Calculated properties

B1 Br1 O3 Sn2 (space group P321, No. 150) was studied in optB88-vdW, where its mean electron effective mass equals 0.87 m_e.
NbPt2 (space group I4/mmm) was studied in MACE-MPA-0 (machine-learned potential), where its shear modulus (Hill average) equals 47.08 GPa, its Young's modulus (Hill average) equals 132.7 GPa, its elastic constant C11 equals 269.6 GPa, its elastic constant C12 equals 268.9 GPa, its elastic constant C13 equals 167.2 GPa and its elastic constant C33 equals 464.9 GPa.
Cu1 Mo1 Ti1 (space group P4/nmm, No. 129) (-0.75% biaxial strain in the (100) plane) was studied in GGA-PBEsol, where its computed band gap equals 0.00 eV.
D022 tantalum trialuminide (space group I4/mmm, No. 139) (-1% biaxial strain in the (001) plane) was studied in r²SCAN (remark: without LO-TO splitting), where its highest zone-center phonon frequency equals 383 cm-1.
Ag2 Ga2 La1 (space group I4/mmm, No. 139) was studied in SevenNet-l3i5 (machine-learned potential) (remark: doubtful: it relaxed to a cell whose proportions differ from the given one's by over 8%), where its formation energy equals -0.46 eV/atom.
Within HSE, Fr1 La1 O2 (space group P6₃/mmc, No. 194) is found to have a computed band gap of 4.13 eV.
Within r²SCAN, As1 Ga4 N2 P1 (space group R3m, No. 160) (on the lattice of Al4N2PAs) is found to have a lowest optical phonon at the zone centre (negative if imaginary) of 55.89 cm⁻¹.
Zr2TaB6 (space group P6/mmm) was studied in GGA-PBEsol, where its phonon-limited resistivity at 300 K equals 5.7 μΩ cm.